compound; case; method; remark; result
intermediate complex in the gas-phase insertion reaction of RuCl₂(CO)₃ with SiCl₂ forming Ru(SiCl₃)Cl(CO)₃; singlet, with both the reactant and the product bonds; r²SCAN-D4//ωB97X-D3(BJ); not checked against measurements; enthalpy relative to the separated reactants at 298 K -237.9 kJ/mol
a-Al₂O₃/a-InGaZnO₄ stack; "added O atom (bonded to 1 O at 1.49 Å and 2 Al at 1.87 to 1.98 Å; 2.3 Å into the amorphous Al2O3 from the interface) at interstitial O (charge 0; 2.3 Å into the amorphous Al2O3 from the interface) in a stack"; HSE06 ΔSCF; "atoms' shifts narrowly missed their lab check; one small model of the interface; includes a wider rearrangement of the stack; atoms move off their sites"; O 1s binding energy shift relative to the average inside the defect-free amorphous Al₂O₃ 2.63 eV